Calculated properties

ilmenite-type MgGeO3 by HSE06 => HSE06 Fermi surface complexity factor for electrons 1, minimum eigenvalue of the electron effective mass tensor at the HSE06 level 0.35 m_e, me* (HSE06, heaviest direction) 0.40 m_e, assured HSE06 conduction-band complexity factor 1, assured HSE06 electron DOS effective mass 0.36 m_e, min[E_CB2(k) − E_CB1(k)] for k near the CBM (HSE06, up to 5 eV) 3.09 eV
ZnThAsN [P4/nmm] by HSE06 => HSE06 Fermi surface complexity factor for electrons 1.3, minimum eigenvalue of the electron effective mass tensor at the HSE06 level 0.19 m_e, me* (HSE06, heaviest direction) 0.82 m_e, minimum same-k energy spacing from the lowest conduction band to the next near the conduction band minimum in HSE06 0.36 eV, assured HSE06 conduction-band complexity factor 1.3, assured HSE06 electron DOS effective mass 0.29 m_e
bismuth gallium oxide (BiGaO3) [Pcca] by HSE06 => HSE06 Fermi surface complexity factor for electrons 1, minimum eigenvalue of the electron effective mass tensor at the HSE06 level 0.36 m_e, me* (HSE06, heaviest direction) 0.42 m_e, minimum same-k energy spacing from the lowest conduction band to the next near the conduction band minimum in HSE06 1.47 eV, assured HSE06 conduction-band complexity factor 1, assured HSE06 electron DOS effective mass 0.38 m_e
In7AlAs8 [F-43m] by HSE06 => HSE06 Fermi surface complexity factor for electrons 0.9, minimum eigenvalue of the electron effective mass tensor at the HSE06 level 0.05 m_e, me* (HSE06, heaviest direction) 0.05 m_e, minimum same-k energy spacing from the lowest conduction band to the next near the conduction band minimum in HSE06 0.88 eV, assured HSE06 conduction-band complexity factor 0.9, assured HSE06 electron DOS effective mass 0.04 m_e
silver gallium telluride (AgGaTe2) [I-42d] by HSE06 => HSE06 Fermi surface complexity factor for electrons 0.9, minimum eigenvalue of the electron effective mass tensor at the HSE06 level 0.10 m_e, me* (HSE06, heaviest direction) 0.11 m_e, minimum same-k energy spacing from the lowest conduction band to the next near the conduction band minimum in HSE06 1.3 eV, assured HSE06 conduction-band complexity factor 0.9, assured HSE06 electron DOS effective mass 0.10 m_e
zinc vanadium nitride (Zn2VN3) [Cmc2_1] by HSE06 => HSE06 Fermi surface complexity factor for electrons 1, minimum eigenvalue of the electron effective mass tensor at the HSE06 level 0.61 m_e, me* (HSE06, heaviest direction) 1.00 m_e, minimum same-k energy spacing from the lowest conduction band to the next near the conduction band minimum in HSE06 0.57 eV, assured HSE06 conduction-band complexity factor 1, assured HSE06 electron DOS effective mass 0.81 m_e
tin sulfide (Sn3S4) [C2/m] by HSE06 => HSE06 Fermi surface complexity factor for electrons 2.1, minimum eigenvalue of the electron effective mass tensor at the HSE06 level 0.10 m_e, me* (HSE06, heaviest direction) 1.12 m_e, minimum same-k energy spacing from the lowest conduction band to the next near the conduction band minimum in HSE06 1.94 eV, assured HSE06 conduction-band complexity factor 2.1, assured HSE06 electron DOS effective mass 0.34 m_e
MgNiBr4 [R-3m] by HSE06 (remark: without spin-orbit coupling) => HSE06 Fermi surface complexity factor for electrons 3.4, minimum eigenvalue of the electron effective mass tensor at the HSE06 level 1.56 m_e, me* (HSE06, heaviest direction) 43.06 m_e, minimum same-k energy spacing from the lowest conduction band to the next near the conduction band minimum in HSE06 0.12 eV, assured HSE06 conduction-band complexity factor 2.9, assured HSE06 electron DOS effective mass 4.41 m_e
Sn2Mg2AsP3 [C2] by HSE06 => HSE06 Fermi surface complexity factor for electrons 0.9, minimum eigenvalue of the electron effective mass tensor at the HSE06 level 0.15 m_e, me* (HSE06, heaviest direction) 0.16 m_e, minimum same-k energy spacing from the lowest conduction band to the next near the conduction band minimum in HSE06 0.30 eV, assured HSE06 conduction-band complexity factor 0.9, assured HSE06 electron DOS effective mass 0.15 m_e
inverse perovskite Ba3GeO [Pnma] by HSE06 => HSE06 Fermi surface complexity factor for electrons 1, minimum eigenvalue of the electron effective mass tensor at the HSE06 level 0.23 m_e, me* (HSE06, heaviest direction) 0.91 m_e, minimum same-k energy spacing from the lowest conduction band to the next near the conduction band minimum in HSE06 0.14 eV, assured HSE06 conduction-band complexity factor 1, assured HSE06 electron DOS effective mass 0.39 m_e
In2GeS [I-42d] by HSE06 => HSE06 Fermi surface complexity factor for electrons 0.9, minimum eigenvalue of the electron effective mass tensor at the HSE06 level 0.05 m_e, me* (HSE06, heaviest direction) 0.06 m_e, minimum same-k energy spacing from the lowest conduction band to the next near the conduction band minimum in HSE06 1.64 eV, assured HSE06 conduction-band complexity factor 0.9, assured HSE06 electron DOS effective mass 0.05 m_e
defect chalcopyrite In2HgTe4 by HSE06 => HSE06 Fermi surface complexity factor for electrons 0.9, minimum eigenvalue of the electron effective mass tensor at the HSE06 level 0.10 m_e, me* (HSE06, heaviest direction) 0.15 m_e, minimum same-k energy spacing from the lowest conduction band to the next near the conduction band minimum in HSE06 0.75 eV, assured HSE06 conduction-band complexity factor 0.9, assured HSE06 electron DOS effective mass 0.11 m_e